A 2D sheet of Te₂O₃F₂ in P-1 (2 layers thick) was studied in optB88-vdW, where its ionisation energy equals 7.43 eV. Within PBEsol, Sc3Au4 in I4/mmm is found to have a mean atomic volume of 18.8 Å^3/atom. Within HSE06+D3, SrHI in P4/nmm is found to have a calculated energy gap of 4.34 eV. A 2D sheet of BiMgSrI in R-3m (2 layers thick) was studied in SCAN, where its ionisation energy equals 5.10 eV. Bi₄Sb₂SeTe₈ in Cm was studied in rev-vdW-DF2, where its mean atomic volume equals 33.7 Å^3/atom. Within OFR2, a thin (001)-oriented layer of Rh₃Zr₂Hf (slab thickness of about 15 Å, indexed in the ordered cell, Rh atoms nearest the surface replaced with Ni) is found to have a density of states within about 0.2 eV of the Fermi energy of 0.634 states/eV per atom. Within vdW-DF2, a 2D sheet of ReWTaS₆ in Cm (1-layer-thick film) is found to have a calculated lowest direct band-gap energy E_dir of 1.162 eV. Within MS2, neutral W on the Mo site in Mo₂WNbSi₈ in I4/mmm (24-atom supercell) is found to have a density of states within about 0.4 eV of the Fermi energy of 0.225 states/eV per atom. A substitutional Sc impurity at the Zn site in ZnO₂ in Pa-3 (on 1 of 16 sublattice sites) was studied in r2SCAN, where its cell parameter a equals 4.891 angstrom, its mean dopant-site bond length (CN = 6) equals 2.117 angstrom and its change in average atomic volume equals 1.119 %. Within r2SCAN, GaMn₄Ge in Cmcm is found to have a theoretical density of 6.454 g/cc, a mean nearest-neighbour (NN) spacing of 2.580 angstrom, a cell parameter a of 5.307 angstrom, a b of 13.21 angstrom, a cell length c of 5.314 angstrom and an average distance from Ge to its 9 nearest neighbors of 2.636 angstrom. Zr3CN in Imm2 was studied in LDA, where its density of states within about 0.4 eV of the Fermi energy equals 0.445 states/eV per atom. Within PBEsol, the (110) facet of Ag₂Mn₂AsS₆ in C2/m (15.2 Å thick film) (remark: not the ground state) is found to have a γ_surf of 0.43 J/m². Within LDA, the (110) facet of ScSbSe in P4/nmm (8.0 Å thick film) is found to have a calculated energy gap of 0.00 eV. The neutral He interstitial in Ag₂AuGeSe₄ in I-4 (vs. pure elements, 32 atoms/cell) was studied in PBEsol, where its formation energy E_f equals 0.61 eV. Within BEEF-vdW, a substitutional Mg impurity at the vanadium site in C15 V₂Ta in Fd-3m (on 1 of 16 sublattice sites) is found to have a density of states within about 0.4 eV of the Fermi energy of 1.173 states/eV per atom. Within HSE06, the (110) facet of Ga₅CoRh₄ in P4/mmm (4.2 Å thick film) is found to have a calculated energy gap of 0.00 eV. Within HSE06, the (010) facet of Ga₃InCu in P2₁/m (3.9 Å thick film) (remark: doubtful) is found to have a workfunction of 4.24 eV. Within PBEsol, Lu₄CS₃ in Cmmm is found to have a formation energy per atom of -1.70 eV/atom. HfScN₂ in R-3m was studied in LDA, where its density of states within about 0.4 eV of the Fermi energy equals 0.214 states/eV per atom. A neutral Bi vacancy defect in PbFCl-type BiOBr (24-atom supercell) was studied in r2SCAN+D3(BJ), where its average outward movement of the atoms coordinating the defect site equals 0.244 angstrom and its largest atomic shift in the host crystal equals 0.246 angstrom. Within PBEsol, the (001) facet of In₆AuPd₅ in P2/m (7.0 Å thick film) (remark: doubtful) is found to have a density of states within about 0.2 eV of the Fermi energy of 0.522 states/eV per atom. Within HSE06, the (001) facet of Nb₃N in Pnma (8.1 Å thick film) is found to have a density of states within about 0.2 eV of the Fermi energy of 0.501 states/eV per atom. The (110) facet of AlSc₂Y in P4mm (4.7 Å thick film) was studied in HSEsol, where its workfunction equals 3.06 eV. Within HSE06, InAu₄Sr₂Si₃ in P-4m2 (remark: doubtful: it includes the strain energy of another functional's geometry) is found to have a formation energy per atom of -0.46 eV/atom.